First-principles data

Crystal; System; Method; Remark; Ligand-uptake reaction energy [eV]
(11-20) face of alpha-AlF₃; reaction AlBr* + F* + SiBr4(g) → AlBr2* + SiFBr3(g) at a top Al atom (originally bonded to 5 F), A = 1.39 nm² per surface cell; HSE06-D3(BJ)//r2SCAN+rVV10; "not checked against measurements; a state may be metastable"; 0.28
fluorinated m-ZrO₂(-111) with 18.0 F/nm²; "reaction Zr* + F* + HCOOH(g) → Zr(HCOO)* + HF(g) at a top Zr atom (originally bonded to 6 F; already out on the surface, 6.4 Å from its lattice site), reconstructed surface, 1.33 nm² cell"; ωB97M-V//r2SCAN+rVV10; "not checked against measurements; includes a rearrangement of the surface; the surface has many rebuilt forms, and lower ones may exist; the surface is metastable, as it has a lower form"; -0.49